Ba2HfFeO6 (space group Fm-3m), neutral Hf on the Ba site (HfBa), 30-site supercell by r2SCAN+rVV10 => density of states within about 0.4 eV of the Fermi level 0.072 states/eV per atom, spin polarisation near the Fermi level 99.01 %, net spin moment of the cell 14 μB, largest spin moment on one atom 4.001 μB